| crystal | space group | system | theory | remark | result |
|---|---|---|---|---|---|
| Cs2Rb2Ag3AuS2Se2 | P1 | - | HSE | doubtful: two programs disagree under PBEsol | mh* (harmonic average over directions) 1.726 m_0 |
| trigonal Pt2PdSn6 | P-3m1 | - | GGA-PBEsol | - | lattice parameter a 4.539 Å; c lattice constant 11.27 Å; crystallographic density Dx 9.981 g/cc; mean nearest-neighbour (NN) spacing 2.784 Å; minimum nearest-neighbour distance 2.777 Å |
| trigonal ScAl5N6 | P3m1 | neutral Al vacancy (site 3 of 5), 48-site supercell, all Δμ = 0 relative to the elemental phases | r²SCAN+D3(BJ) | - | defect formation enthalpy ΔHf 9.34 eV |
| CrB-type ScSi | Cmcm | Be substituting for Si, 5% Be | HSE | - | mean density of states in a window of roughly ±0.4 eV centred on EF 0.398 states/eV per atom |
| rhombohedral ordered Cd0.5Hg0.5S | R-3m | Au dopant on a Hg site, 1/7 substitution | r²SCAN | - | lattice parameter a 4.070 Å; c lattice constant 21.82 Å; average distance from the impurity site to the 2 nearest atoms 2.270 Å; ΔV_atom/V_atom -1.651 % |
| trigonal Zr4V2C3N3 | P3m1 | - | PBEsol+DMFT | - | maximum long-time d-shell magnetic moment in the paramagnetic phase 1.381 μ_B; instantaneous d-shell moment (maximum over sites) 2.123 μ_B |
| PdNi4AlP | P4/mmm | Pt substituting for Pd, 1 in 4 | AM05 | - | mean density of states in a window of roughly ±0.4 eV centred on EF 0.312 states/eV per atom |
| orthorhombic ruthenium diboride | - | In dopant on a Ru site, 1/8 substitution | AM05 | - | mean density of states in a window of roughly ±0.4 eV centred on EF 0.303 states/eV per atom |